First-principles data

compound & symmetry & functional & B$_{0}$ [GPa] \\
\hline
Al$_{8}$Sb$_{7}$As & Fmm2 & PET-OMAD-S (machine-learned potential) & 53 \\
Pt$_{5}$Pd$_{3}$Ge$_{4}$Si$_{4}$ & Cm & PET-OMAD-S (machine-learned potential) & 163 \\